First-principles data

When the reaction C2H3O2* + NH3 → AcOH + NH2* at a full inhibitor layer of acetic acid (bound by AcOH → C2H3O2* + ½ H2; 6.7 per nm²) on bare Cu(111) (1.48 nm² cell) is calculated with r²SCAN+rVV10 (remark: other bonds change too), the H-O distance at the transition state (a bond that the reaction forms) is 1.13 Å, the N-H distance at the transition state (a bond that the reaction breaks) is 1.38 Å, the O-Cu distance at the transition state (a bond that the reaction breaks, shorter of two) is 2.03 Å, the O-Cu distance at the transition state (a bond that the reaction breaks, longer of two) is 3.60 Å, the lower bound on the transition state's imaginary frequency is 357 cm-1 and the zero-point correction to the transition-state energy (relative to the separated reactants) is 0.02 eV.

We ran r²SCAN+rVV10 on the reaction MoO2Cl* + H2 → MoHOCl(OH)* on AlN(0001) surface (3/4 ML NH2 + 1/4 ML NH3 atop Al) bearing N-MoO2Cl* formed from N-H* and MoO2Cl2 with release of HCl (1.00 nm² cell) (remark: the polar slab has an unscreened field; the precursor's own reaction is doubtful; the reference surface relaxed to a lower form) and found that its H-O distance at the transition state (a bond that the reaction forms) is 1.23 Å, its Mo-H distance at the transition state (a bond that the reaction forms) is 1.97 Å, its H-H distance at the transition state (a bond that the reaction breaks) is 1.05 Å and its lower bound on the transition state's imaginary frequency is 1399 cm-1.

We ran r²SCAN+rVV10 on the reaction C5H13O3Si* + H* → C5H14O3Si at a full inhibitor layer of trimethoxy(propyl)silane (bound by Si(nPr)(OMe)3 + H* → SiC5H13O2* + CH4O; 2.0 per nm²) on amorphous TiO2 with 4.1 OH/nm² (1.46 nm² cell) (remark: one patch of a glass that a learned potential made) and found that its H-O distance at the transition state (a bond that the reaction forms) is 1.15 Å, its O-H distance at the transition state (a bond that the reaction breaks) is 1.30 Å and its lower bound on the transition state's imaginary frequency is 566 cm-1.

When the reaction N-H* + Si(nPr)(OMe)3 → N-Si(nPr)(OMe)2* + MeOH (Si(nPr)(OMe)3 = trimethoxy(propyl)silane) on NH2/NH-terminated amorphous Si3N4 (4.3 NH2/nm², 4.3 NH/nm²) (1.16 nm² cell) is calculated with r²SCAN+rVV10 (remark: one patch of a glass that a learned potential made; the slab has a lower form), the H-O distance at the transition state (a bond that the reaction forms) is 1.56 Å, the Si-N distance at the transition state (a bond that the reaction forms) is 1.83 Å, the N-H distance at the transition state (a bond that the reaction breaks) is 1.06 Å, the Si-O distance at the transition state (a bond that the reaction breaks) is 2.54 Å, the lower bound on the transition state's imaginary frequency is 123 cm-1 and the zero-point correction to the transition-state energy (relative to the separated reactants) is 0.04 eV.

When the reaction C4H12NOSi* + H2 → C4H13NOSi + H* at a full inhibitor layer of bis(dimethylamino)dimethylsilane (bound by SiMe2(NMe2)2 + H* → SiC4H12N* + C2H7N; 1.8 per nm²) on amorphous Al2O3 with 7.2 OH per nm² (1.11 nm² cell) is calculated with r²SCAN+rVV10 (remark: an unconfirmed saddle; one patch of a glass that a learned potential made; the slab has a lower form), the H-O distance at the transition state (a bond that the reaction forms) is 0.99 Å, the H-Al distance at the transition state (a bond that the reaction forms) is 1.73 Å, the H-H distance at the transition state (a bond that the reaction breaks) is 1.61 Å, the O-Al distance at the transition state (a bond that the reaction breaks) is 2.08 Å and the lower bound on the transition state's imaginary frequency is 76 cm-1.

When the reaction AcOH → OAc* + H* (by O-H scission, opening one of the surface's Si-O bonds; AcOH = acetic acid) on methylated amorphous SiO2 (a model of SiOCH), with 2.8 Si-CH3 and 1.4 OH per nm² (1.45 nm² cell) is calculated with r²SCAN+rVV10 (remark: one patch of a glass that a learned potential made; the slab may have a lower form), the H-O distance at the transition state (a bond that the reaction forms) is 1.23 Å, the O-Si distance at the transition state (a bond that the reaction forms) is 1.85 Å, the O-H distance at the transition state (a bond that the reaction breaks) is 1.17 Å, the O-Si distance at the transition state (a bond that the reaction breaks) is 1.88 Å and the lower bound on the transition state's imaginary frequency is 848 cm-1.

We ran r²SCAN+rVV10 on the reaction C5H7O2* + H* → Hacac at a full inhibitor layer of acetylacetone (enol) (bound by Hacac + OH* → C5H7O2* + H2O; 3.3 per nm²) on amorphous HfO2 with 6.7 OH per nm² (1.19 nm² cell) (remark: one patch of a glass that a learned potential made) and found that its H-O distance at the transition state (a bond that the reaction forms) is 1.00 Å, its O-H distance at the transition state (a bond that the reaction breaks) is 1.83 Å, its O-Hf distance at the transition state (a bond that the reaction breaks, shortest of 3) is 2.23 Å, its O-Hf distance at the transition state (a bond that the reaction breaks, longest of 3) is 3.56 Å, its lower bound on the transition state's imaginary frequency is 49 cm-1 and its zero-point correction to the activation barrier is -0.03 eV.

We ran r²SCAN+rVV10 on the reaction OH* + aniline → NHPh* + H2O on hydroxylated hexagonal La2O3(0001), with 10.0 OH per nm² (1.20 nm² cell) (remark: the slab has a lower form; the surface has many forms, and lower ones may exist) and found that its H-O distance at the transition state (a bond that the reaction forms) is 1.12 Å, its La-N distance at the transition state (a bond that the reaction forms) is 2.87 Å, its N-H distance at the transition state (a bond that the reaction breaks) is 1.42 Å, its La-O distance at the transition state (a bond that the reaction breaks, shorter of two) is 2.58 Å, its La-O distance at the transition state (a bond that the reaction breaks, longer of two) is 2.79 Å and its lower bound on the transition state's imaginary frequency is 152 cm-1.

We ran r²SCAN+rVV10 on the reaction C6H11O* + H* → C6H12O at a full inhibitor layer of 3-hexyne (bound by hexyne + H* → C6H11*; 2.8 per nm²) on Cu2O(100) with a bridging OH density of 5.6 nm⁻², as a model of the native oxide on Cu (1.43 nm² cell) and found that its H-O distance at the transition state (a bond that the reaction forms) is 1.08 Å, its O-H distance at the transition state (a bond that the reaction breaks) is 1.45 Å, its C-Cu distance at the transition state (a bond that the reaction breaks, shorter of two) is 2.01 Å, its C-Cu distance at the transition state (a bond that the reaction breaks, longer of two) is 2.75 Å, its O-Cu distance at the transition state (a bond that the reaction breaks) is 2.21 Å and its lower bound on the transition state's imaginary frequency is 263 cm-1.

When the reaction C11H19O2* + H2O → Hthd + OH* at a full inhibitor layer of 2,2,6,6-tetramethyl-3,5-heptanedione (enol) (bound by Hthd → C11H19O2* + ½ H2; 1.3 per nm²) on bare tungsten(110) (1.48 nm² cell) is calculated with r²SCAN+rVV10, the H-O distance at the transition state (a bond that the reaction forms) is 1.27 Å, the O-H distance at the transition state (a bond that the reaction breaks) is 1.12 Å, the C-W distance at the transition state (a bond that the reaction breaks, shortest of 4) is 2.14 Å, the C-W distance at the transition state (a bond that the reaction breaks, longest of 4) is 2.43 Å, the O-W distance at the transition state (a bond that the reaction breaks, shortest of 6) is 2.05 Å and the O-W distance at the transition state (a bond that the reaction breaks, longest of 6) is 2.96 Å.

When the reaction O-H* + MoOF4 → O-MoF4(OH)* on wurtzite CoO(0001) with 5.7 bridging OH per nm² (a model of cobalt's native oxide) (1.40 nm² cell) is calculated with r²SCAN+rVV10 (remark: other bonds change too), the H-O distance at the transition state (a bond that the reaction forms) is 1.17 Å, the Mo-O distance at the transition state (a bond that the reaction forms) is 1.78 Å, the O-H distance at the transition state (a bond that the reaction breaks) is 1.26 Å and the lower bound on the transition state's imaginary frequency is 845 cm-1.

When the reaction aniline → NHPh* + H* (by N-H scission) on a-WO3 with 4.1 OH/nm² (W native oxide model) (1.46 nm² cell) is calculated with r²SCAN+rVV10 (remark: one patch of a glass that a learned potential made), the H-O distance at the transition state (a bond that the reaction forms) is 1.12 Å, the N-W distance at the transition state (a bond that the reaction forms) is 2.13 Å, the N-H distance at the transition state (a bond that the reaction breaks) is 1.39 Å and the lower bound on the transition state's imaginary frequency is 815 cm-1.

When the reaction butanal → C4H7O* + H* (as an enolate) on hydroxylated monoclinic ZrO2(-111) with 4.5 bridging OH nm⁻² (1.33 nm² cell) is calculated with r²SCAN+rVV10, the H-O distance at the transition state (a bond that the reaction forms) is 1.30 Å, the O-Zr distance at the transition state (a bond that the reaction forms) is 2.19 Å, the C-H distance at the transition state (a bond that the reaction breaks) is 1.35 Å and the lower bound on the transition state's imaginary frequency is 835 cm-1.

When the reaction H2O → OH* + H* (dissociative adsorption) on non-crystalline InGaZnO4 with an adsorbate-free surface (1.16 nm² cell) is calculated with r²SCAN+rVV10 (remark: one patch of a glass that a learned potential made), the H-O distance at the transition state (a bond that the reaction forms) is 1.16 Å, the O-Zn distance at the transition state (a bond that the reaction forms) is 1.94 Å, the H-O distance at the transition state (a bond that the reaction breaks) is 1.29 Å and the lower bound on the transition state's imaginary frequency is 325 cm-1.

When the reaction OH* + aniline → NHPh* + H2O on TiN(111) terminated by a full O overlayer where the next N plane would sit, with one H per three O (0.93 nm² cell) is calculated with r²SCAN+rVV10, the H-O distance at the transition state (a bond that the reaction forms) is 0.99 Å, the Ti-N distance at the transition state (a bond that the reaction forms) is 2.15 Å, the N-H distance at the transition state (a bond that the reaction breaks) is 1.69 Å, the Ti-O distance at the transition state (a bond that the reaction breaks, shortest of 3) is 2.35 Å, the Ti-O distance at the transition state (a bond that the reaction breaks, longest of 3) is 3.79 Å and the lower bound on the transition state's imaginary frequency is 113 cm-1.

When the reaction aniline → NHPh* + H* (by N-H scission) on disordered RuO2 layer on Ru(0001), with 3.8 OH per nm² (a model of ruthenium's native oxide) (1.57 nm² cell) is calculated with r²SCAN+rVV10 (remark: one patch of a glass that a learned potential made), the H-O distance at the transition state (a bond that the reaction forms) is 1.05 Å, the N-H distance at the transition state (a bond that the reaction breaks) is 1.53 Å and the lower bound on the transition state's imaginary frequency is 196 cm-1.